DFT results

| compound | symmetry | system | functional | remark | energy relative to the Pm-3m structure [meV/atom] |
|---|---|---|---|---|---|
| PbHfO3 | P4mm | - | DFT-HSE06 | doubtful: it includes the strain energy of another functional's geometry | -32.92 |
| KNbO3 | Amm2 | input structure: Amm2 (No. 38) | MACE-MPA-0 (machine-learned potential) | - | -12.54 |